Computed values

r2SCAN meta-GGA predicts that tetragonal CsPt8Si8 (cesium platinum silicide) in #83 has a formation energy of -0.64 eV/atom.